Q: What does r²SCAN+rVV10 give for CsAsH$_{2}$ (space group Pmmn, No. 59)?
A: The splitting of the top two valence bands is 0.17 eV.